When a near-interface Se vacancy with one extra O atom in the a-Al2O3/1L WSe2 stack (1.6 Å inside the WSe2 monolayer, measured from interface 1) is calculated with HISS (remark: one site in one model; includes a wider rearrangement of the stack; an unsure charge correction; the same calculation in HSE06 missed its lab check), the thermodynamic charge transition level ε(0/-2) relative to the valence band maximum of monolayer WSe2 is 1.71 eV and the thermodynamic charge transition level ε(-2/-3) relative to the valence band maximum of monolayer WSe2 is 1.71 eV.